First-principles data

We ran DFT-PBEsol on BeSO4 (I-4) and found that its lowest zone-centre optic mode frequency (negative when imaginary) is 170.2 cm-1, its average high-frequency dielectric constant is 2.416, its static refractive index n(0) averaged over directions is 1.554 and its ne − no is 0.008. We ran DFT-PBE on rutile stannic oxide (P42/mnm) and found that its lowest zone-centre optic mode frequency (negative when imaginary) is 112.3 cm-1. When a 2D form of SnBi2Te4 is calculated with DFT-PBE, the lowest zone-centre optic mode frequency (negative when imaginary) is 25.05 cm-1. When Ga6PN5 (P31m) ((0001) plane strained biaxially by +0.5%) is calculated with DFT-PBEsol, the lowest zone-centre optic mode frequency (negative when imaginary) is 120.3 cm-1. We ran DFT-PBEsol on CsCl-type MgPd (Pm-3m) (+1% uniaxial strain along [001]) and found that its lowest zone-centre optic mode frequency (negative when imaginary) is 249.1 cm-1. When titania (TiO2) (P42/nmc) (constrained to the HfO2 lattice) is calculated with DFT-r2SCAN, the lowest zone-centre optic mode frequency (negative when imaginary) is -138.6 cm-1, the average high-frequency dielectric constant is 7.732, the static refractive index n(0) averaged over directions is 2.781 and the ne − no is -0.568. Measurements on unstrained TiO2 (anatase, I41/amd) find a refractive index of 2.6 (at 589 nm, single listed index). Measurements on unstrained TiO2 (phase not stated) find a size of the birefringence of 0.287 (single crystal). Measurements on unstrained TiO2 (rutile, P42/mnm) find an electronic permittivity of 7 (single crystal, direction not clearly stated). When LiAgGa2S4 (I-42m) is calculated with DFT-PBEsol, the lowest zone-centre optic mode frequency (negative when imaginary) is 60.01 cm-1. We ran SevenNet-l3i5 (machine-learned potential) on Cs2Pb2I3Br3 (Pmm2) and found that its lowest zone-centre optic mode frequency (negative when imaginary) is -36.63 cm-1. When CdHg2Te3 (C2) is calculated with DFT-r2SCAN, the lowest zone-centre optic mode frequency (negative when imaginary) is 21.46 cm-1. We ran PET-OMAD-S (machine-learned potential) on Al4P3As (Cm) and found that its lowest zone-centre optic mode frequency (negative when imaginary) is 82.79 cm-1. When In2PAs (P-4m2) ((110) plane strained biaxially by +2%) is calculated with PET-OMAD-S (machine-learned potential), the lowest zone-centre optic mode frequency (negative when imaginary) is 59.16 cm-1. We ran GFN1-xTB (tight binding) on GeSi3 (P3m1) and found that its lowest zone-centre optic mode frequency (negative when imaginary) is 77.02 cm-1. When a 2D form of SnGeO4 (+1.6% uniaxial strain along the shortest lattice vector) is calculated with rigid-ion Morse (force field), the lowest zone-centre optic mode frequency (negative when imaginary) is 122.0 cm-1. We ran PET-OMat-S (machine-learned potential) on half-Heusler HfNiSi (uniaxially strained by +2.25% along [001], zero transverse strain) and found that its lowest zone-centre optic mode frequency (negative when imaginary) is 228.7 cm-1. We ran PBE+D3(BJ) on InGa3SeS3 (P3m1) and found that its lowest zone-centre optic mode frequency (negative when imaginary) is 20.86 cm-1. When LiCoF4 (P21/c) (under uniaxial strain of -3% in the [100] direction) is calculated with MACE-MPA-0 (machine-learned potential) (remark: not the ground state), the lowest zone-centre optic mode frequency (negative when imaginary) is 75.85 cm-1. We ran PET-OMat-S (machine-learned potential) on Y2CN (R-3m) and found that its lowest zone-centre optic mode frequency (negative when imaginary) is 137.4 cm-1. We ran DFT-PBEsol on trigonal potassium fluorogermanate (under uniaxial strain of +0.5% in the [0001] direction) and found that its lowest zone-centre optic mode frequency (negative when imaginary) is 78.00 cm-1, its average high-frequency dielectric constant is 2.100, its static refractive index n(0) averaged over directions is 1.449 and its ne − no is -0.014. In the lab, unstrained K2GeF6 (P-3m1) shows a refractive index of 1.383 (at 589 nm, middle principal value). We ran PET-OMat-S (machine-learned potential) on rock-salt hafnium monocarbide (-2.4% (001) biaxial strain, out-of-plane dimension fixed) and found that its lowest zone-centre optic mode frequency (negative when imaginary) is 372.6 cm-1. When 2H-AgCoO2 (P63/mmc) (+1.5% biaxial strain in the (0001) plane) is calculated with DFT-r2SCAN, the lowest zone-centre optic mode frequency (negative when imaginary) is 39.16 cm-1. When a sheet of ZrTe2 (+3% biaxial strain in its plane) is calculated with DFT-PBEsol, the lowest zone-centre optic mode frequency (negative when imaginary) is 98.72 cm-1. We ran DFT-PBEsol on a sheet of GeSnS2Se2 (+1.2% biaxial strain in its plane) and found that its lowest zone-centre optic mode frequency (negative when imaginary) is 75.09 cm-1. When InBAsSb (Pmm2) is calculated with MACE-MPA-0 (machine-learned potential), the lowest zone-centre optic mode frequency (negative when imaginary) is 60.53 cm-1. When GaAl2Sb2As (Cm) is calculated with SevenNet-l3i5 (machine-learned potential), the lowest zone-centre optic mode frequency (negative when imaginary) is 50.80 cm-1.